Calculated properties

monoclinic Si6CSn2Ge3 in No. 8 was studied in DFT-PBEsol (remark: doubtful: it includes the strain energy of another functional's geometry), where its energy of mixing ΔE_mix (reference states: Si6CSn5 and Si6CGe5, both in space group Cm) equals 47.14 meV/atom.